Simulation summary

formula; symmetry; case; functional; result
CInV₂; P6₃/mmc, no. 194; under uniaxial strain of +3% in the [11̄00] direction; MACE-MPA-0 (machine-learned potential); "energy difference ΔE with respect to the unstrained lattice 7.941 meV atom⁻¹; uniaxial stress σ (positive in tension) 6.225 GPa"
CoO₄Sb; I4̄m2, no. 119; biaxially strained by +1.6% in the (100) plane; SevenNet-l3i5 (machine-learned potential); "energy difference ΔE with respect to the unstrained lattice 3.617 meV atom⁻¹; average in-plane stress (σxx + σyy)/2 (tensile > 0) 2.827 GPa"
MgO₈Sn₇; I4mm, no. 107; [100]–[001] shear strain: +3.6%; PBE+D3(BJ); "energy difference ΔE with respect to the unstrained lattice 1.269 meV atom⁻¹; σ_shear 0.638 GPa"
TiO2; P3221; +1.2% biaxial strain in the (11-20) plane; PBEsol; "energy difference ΔE with respect to the unstrained lattice 1.364 meV atom⁻¹; average in-plane stress (σxx + σyy)/2 (tensile > 0) 1.059 GPa"
moly disulfide; -; freestanding sheet, ε = +3% along the shortest lattice translation, zero transverse strain; PW91; "energy difference ΔE with respect to the unstrained lattice 9.997 meV atom⁻¹; uniaxial stress (tension positive) 3.480 N/m"
SnSSe; C2/m; +2% uniaxial strain along [010]; PET-OMat-S+D3(BJ) (machine-learned potential); "energy difference ΔE with respect to the unstrained lattice 2.914 meV atom⁻¹; uniaxial stress σ (positive in tension) 1.831 GPa"
cubic gallium mononitride; -; uniaxially strained by +2.4% along [001], zero transverse strain; revPBE+D3; "energy difference ΔE with respect to the unstrained lattice 5.135 meV atom⁻¹; uniaxial stress σ (positive in tension) 6.199 GPa"
FNSn₂; Pmn2₁, no. 31; uniaxially strained by -3% along [100], zero transverse strain; rev-vdW-DF2; "energy difference ΔE with respect to the unstrained lattice 5.153 meV atom⁻¹; uniaxial stress σ (positive in tension) -2.633 GPa"
Sc2InGaO6; R3; -1.2% biaxial strain in the (0001) plane; PBEsol; "energy difference ΔE with respect to the unstrained lattice 3.879 meV atom⁻¹; average in-plane stress (σxx + σyy)/2 (tensile > 0) -4.312 GPa"
rhombohedral elemental antimony; -; [0001]–[11̄00] shear strain: +4.5%; r2SCAN; "energy difference ΔE with respect to the unstrained lattice 5.745 meV atom⁻¹; σ_shear 1.270 GPa"
O₆PbSn₂Sr; I4̄2m, no. 121; uniaxially strained by +2% along [001], zero transverse strain; MACE-MPA-0 (machine-learned potential); "energy difference ΔE with respect to the unstrained lattice 4.085 meV atom⁻¹; uniaxial stress σ (positive in tension) 4.576 GPa"
BaNi₂P₂; I4/mmm, no. 139; +2% (001) biaxial strain, out-of-plane dimension fixed; PET-OMat-S (machine-learned potential); "energy difference ΔE with respect to the unstrained lattice 7.428 meV atom⁻¹; average in-plane stress (σxx + σyy)/2 (tensile > 0) 3.112 GPa"
trigonal GST147; -; -2.4% (0001) biaxial strain, out-of-plane dimension fixed; rVV10; "energy difference ΔE with respect to the unstrained lattice 11.94 meV atom⁻¹; average in-plane stress (σxx + σyy)/2 (tensile > 0) -2.539 GPa"
lead zirconate titanate 50/50; Pmm2, no. 25; under uniaxial strain of +2% in the [001] direction; PBE; "energy difference ΔE with respect to the unstrained lattice 0.078 meV atom⁻¹; uniaxial stress σ (positive in tension) 0.280 GPa"
Hg3Zn5Se8; Pm; +2% biaxial strain in the (001) plane, other dimensions held; PET-MAD-S 1.6 (machine-learned potential); "energy difference ΔE with respect to the unstrained lattice 7.399 meV atom⁻¹; average in-plane stress (σxx + σyy)/2 (tensile > 0) 2.260 GPa"
CoHf₃NiSi₃; Amm2, no. 38; biaxially strained by +0.8% in the (001) plane; SevenNet-0 (machine-learned potential); "energy difference ΔE with respect to the unstrained lattice 0.900 meV atom⁻¹; average in-plane stress (σxx + σyy)/2 (tensile > 0) 1.190 GPa"